Simulation summary

r²SCAN with HSE06 band edges gives interstitial Zn in β-Si3N4 (P63/m) (in the growth that favours it most, with chemical potentials relative to the elements of 0 eV for Zn) (remark: a lower state may be missing; an unsure finite-size correction; not checked against measurements) a charge-state -4 formation energy (EF at the VB maximum) of 26.92 eV.
r²SCAN with HSE06 band edges gives Na_Ta in LiNbO3-type LiO₃Ta (optimal growth conditions for doping, Na at -2.69 eV and Ta at -8.51 eV on a chemical-potential scale where the pure elements are 0) (remark: not checked against measurements) a charge-state -4 formation energy (EF at the VB maximum) of 14.03 eV and a formation energy (EF = Eg/2) of 3.16 eV.
r²SCAN+rVV10 with HSE06 band edges + a hydrogenic model with r²SCAN's band mass gives Cuᵢ in zinc-blende InP (optimal growth conditions for doping, Cu at 0 eV on a chemical-potential scale where the pure element is 0) (remark: a lower state may be missing; not checked against measurements) a charge-state 0 formation energy (EF at the VB maximum) of 1.73 eV.
r²SCAN+rVV10 with HSE06 band edges predicts that Nᵢ in tellurantimony (Sb₂Te₃) (optimal growth conditions for doping, N at -1.03 eV on a chemical-potential scale where the pure element is 0) (remark: an unsure finite-size correction; a lower state may be missing; not checked against measurements) has a charge-state -1 formation energy (EF at the VB maximum) of 3.34 eV, a charge-state -3 formation energy (EF at the VB maximum) of 3.92 eV and a formation energy (EF = Eg/2) of 3.13 eV.
HSE06 hybrid DFT predicts that interstitial Al in zinc-blende GaP (F-43m) (with the pure elements as reservoirs) (remark: a lower state may be missing; not checked against measurements) has a charge-state +3 formation energy (EF at the VB maximum) of 0.63 eV and a charge-state -1 formation energy (EF at the VB maximum) of 6.25 eV.
r²SCAN with HSE06 band edges predicts that Si_O in tetragonal O₃PbTi (Wyckoff site 1b, coordination number 1 with Ti ligands, mean distance 1.76 Å, optimal growth conditions for this dopant, elemental-referenced chemical potentials -3.77 eV (Si) and -2.69 eV (O)) (remark: an unsure finite-size correction; not checked against measurements) has a charge-state +6 formation energy (EF at the VB maximum) of -5.48 eV and a formation energy (EF = Eg/2) of 3.69 eV.
r²SCAN with HSE06 band edges predicts that Li on Zn's site in zinc-blende ZnSe (F-43m) (in the growth that favours it most, with chemical potentials relative to the elements of -2.15 eV for Li and -1.7 eV for Zn) (remark: not checked against measurements) has a charge-state +1 formation energy (EF at the VB maximum) of 1.47 eV, a charge-state -1 formation energy (EF at the VB maximum) of 1.20 eV and a formation energy (EF = Eg/2) of -0.01 eV.
r²SCAN with HSE06 band edges + a polaron self-interaction correction predicts that Ga on Zr's site in HfZrO4 (Cmmm) (in the growth that favours it most, with chemical potentials relative to the elements of -3.57 eV for Ga and -9.04 eV for Zr) (remark: the host itself is unstable; the chemical potentials are unsure; not checked against measurements) has a charge-state 0 formation energy (EF at the VB maximum) of 2.17 eV.
r²SCAN with HSE06 band edges gives La_Hf in HfO₄Si (I4₁/amd) (optimal growth conditions for doping, La at -8.46 eV and Hf at -9.45 eV on a chemical-potential scale where the pure elements are 0) (remark: not checked against measurements) a charge-state -1 formation energy (EF at the VB maximum) of 4.47 eV and a formation energy (EF = Eg/2) of 0.85 eV.
r²SCAN with HSE06 band edges + a polaron self-interaction correction gives Be_Si in 4H-CSi (P6₃mc) (Wyckoff site 2b, coordination number 4 with C ligands, mean distance 1.89 Å, optimal growth conditions for this dopant, elemental-referenced chemical potentials -0.43 eV (Be) and -0.59 eV (Si)) (remark: a lower state may be missing; not checked against measurements) a charge-state -1 formation energy (EF at the VB maximum) of 4.50 eV.
HSE06 hybrid DFT predicts that S_O in monoclinic HfO₂ (P2₁/c) (at the 4e position with 3 Hf and 1 O nearest neighbours, average bond length 2.19 Å, with elemental reservoirs) (remark: an unsure finite-size correction; not checked against measurements) has a charge-state +6 formation energy (EF at the VB maximum) of -3.98 eV.
r²SCAN with HSE06 band edges predicts that Ti_Ce in ceria (CeO₂) (optimal growth conditions for doping, Ti at -5.04 eV and Ce at -6.21 eV on a chemical-potential scale where the pure elements are 0) (remark: not checked against measurements) has a charge-state +4 formation energy (EF at the VB maximum) of -2.25 eV, a charge-state +3 formation energy (EF at the VB maximum) of -1.87 eV, a charge-state +2 formation energy (EF at the VB maximum) of -0.96 eV, a charge-state +1 formation energy (EF at the VB maximum) of 0.85 eV, a charge-state 0 formation energy (EF at the VB maximum) of 1.70 eV and a formation energy (EF = Eg/2) of 1.70 eV.
r²SCAN with HSE06 band edges gives W on La's site in hexagonal La2O3 (P-3m1) (in the growth that favours it most, with chemical potentials relative to the elements of 0 eV for W and -3.52 eV for La) (remark: not checked against measurements) a charge-state +3 formation energy (EF at the VB maximum) of -7.36 eV, a charge-state +2 formation energy (EF at the VB maximum) of -4.11 eV, a charge-state +1 formation energy (EF at the VB maximum) of -0.44 eV, a charge-state 0 formation energy (EF at the VB maximum) of 3.13 eV, a charge-state -1 formation energy (EF at the VB maximum) of 7.32 eV and a charge-state -2 formation energy (EF at the VB maximum) of 11.81 eV.
r²SCAN with HSE06 band edges predicts that As on O's site in α-Ga2O3 (R-3c) (in the growth that favours it most, with chemical potentials relative to the elements of 0 eV for As and -2.85 eV for O) (remark: an unsure finite-size correction; not checked against measurements) has a charge-state +7 formation energy (EF at the VB maximum) of -7.70 eV, a charge-state +5 formation energy (EF at the VB maximum) of -8.34 eV, a charge-state +4 formation energy (EF at the VB maximum) of -5.98 eV, a charge-state +3 formation energy (EF at the VB maximum) of -3.32 eV and a formation energy (EF = Eg/2) of 3.26 eV.
r²SCAN with HSE06 band edges predicts that interstitial Al in Pb2ZrTiO6 (R3m) (in the growth that favours it most, with chemical potentials relative to the elements of -4.53 eV for Al) (remark: a lower state may be missing; not checked against measurements) has a charge-state +3 formation energy (EF at the VB maximum) of -3.82 eV and a formation energy (EF = Eg/2) of 2.00 eV.
r²SCAN with HSE06 band edges predicts that Mn_Zr in tetragonal O₂Zr (optimal growth conditions for doping, Mn at -2.88 eV and Zr at -7.84 eV on a chemical-potential scale where the pure elements are 0) (remark: not checked against measurements) has a charge-state +3 formation energy (EF at the VB maximum) of -1.51 eV, a charge-state +2 formation energy (EF at the VB maximum) of -0.73 eV, a charge-state +1 formation energy (EF at the VB maximum) of 0.16 eV, a charge-state 0 formation energy (EF at the VB maximum) of 1.45 eV, a charge-state -1 formation energy (EF at the VB maximum) of 4.01 eV and a charge-state -2 formation energy (EF at the VB maximum) of 6.98 eV.
r²SCAN with HSE06 band edges + a hydrogenic model with r²SCAN's band mass predicts that Kᵢ in GaInO₄Zn (R3m) (optimal growth conditions for doping, K at -1.24 eV on a chemical-potential scale where the pure element is 0) (remark: a lower state may be missing; not checked against measurements) has a charge-state 0 formation energy (EF at the VB maximum) of 4.52 eV.
r²SCAN with HSE06 band edges gives B_Si in ordered Ge₀.₂₅Si₀.₇₅ (P4̄m2) (ordered alloy, Wyckoff 1c, NN: 4 Si, d_avg = 2.36 Å, growth limit of lowest defect formation energy, Δμ(B) = -0.06 eV, Δμ(Si) = 0 eV vs. elements) (remark: not checked against measurements) a charge-state -1 formation energy (EF at the VB maximum) of 1.20 eV and a formation energy (EF = Eg/2) of 0.73 eV.
r²SCAN with HSE06 band edges + a polaron self-interaction correction predicts that K_Al in cubic AlAs (optimal growth conditions for doping, K at -1.03 eV and Al at -1.03 eV on a chemical-potential scale where the pure elements are 0) (remark: not converged with the cell's size; not checked against measurements) has a charge-state -1 formation energy (EF at the VB maximum) of 4.65 eV and a formation energy (EF = Eg/2) of 3.60 eV.
r²SCAN+rVV10 with HSE06 band edges gives interstitial Mg in As2Se3 (C2/m) (in the growth that favours it most, with chemical potentials relative to the elements of -2.74 eV for Mg) (remark: a lower state may be missing; not checked against measurements) a charge-state +2 formation energy (EF at the VB maximum) of 0.12 eV, a charge-state 0 formation energy (EF at the VB maximum) of 2.18 eV and a formation energy (EF = Eg/2) of 1.18 eV.
r²SCAN+rVV10 with HSE06 band edges predicts that P_Sb in zinc-blende GaSb (optimal growth conditions for doping, P at -1.03 eV and Sb at -0.42 eV on a chemical-potential scale where the pure elements are 0) (remark: an unsure finite-size correction; the defect may not keep this charge in a larger cell; not checked against measurements) has a charge-state -1 formation energy (EF at the VB maximum) of 1.88 eV.
r²SCAN with HSE06 band edges gives Crᵢ in normal spinel Al₂MgO₄ (optimal growth conditions for doping, Cr at 0 eV on a chemical-potential scale where the pure element is 0) (remark: a lower state may be missing; not checked against measurements) a charge-state +2 formation energy (EF at the VB maximum) of -2.87 eV, a charge-state +1 formation energy (EF at the VB maximum) of 2.25 eV, a charge-state 0 formation energy (EF at the VB maximum) of 8.71 eV and a charge-state -1 formation energy (EF at the VB maximum) of 15.80 eV.
r²SCAN with HSE06 band edges gives Sn on Dy's site in Dy2O3 (Ia-3) (on the 8a site with 6 O neighbours at a mean 2.28 Å, in the growth that favours it most, with chemical potentials relative to the elements of 0 eV for Sn and -4.95 eV for Dy) (remark: the guest's 4f shell is frozen; not checked against measurements) a charge-state +1 formation energy (EF at the VB maximum) of -2.80 eV, a charge-state 0 formation energy (EF at the VB maximum) of 1.59 eV, a charge-state -1 formation energy (EF at the VB maximum) of 5.17 eV and a formation energy (EF = Eg/2) of -0.07 eV.
r²SCAN with HSE06 band edges gives Hf on C's site in C (Fd-3m) (in the growth that favours it most, with chemical potentials relative to the elements of -2.28 eV for Hf and 0.12 eV for C) (remark: not converged with the cell's size; the defect may not keep this charge in a larger cell; not checked against measurements) a charge-state -2 formation energy (EF at the VB maximum) of 26.70 eV.